formula, system, functional, remark, "O 1s binding energy shift without final-state effects, relative to the O average in the defect-free film [eV]", initial-state O 1s core-level binding energy shift relative to the same atom in the defect-free structure [eV]
amorphous InGaZnO4 (cooled at 270 K/ps), "O atom (bonded to 1 In, 1 Ga and 1 Zn; 2.71 Å from the defect) at interstitial H (charge -1; as H on metal; nearest metals Zn at 1.7 Å, In at 1.8 Å, Zn at 2.9 Å, Ga at 3.2 Å and In at 3.4 Å)", r2SCAN meta-GGA, "not checked against measurements; a learned potential made the glass; usually not the lowest form at this charge; includes a lasting rearrangement of the glass; without the cell's charged background, about 0.2 eV higher per unit of positive charge; with the core hole its sign may differ", -0.23, -0.21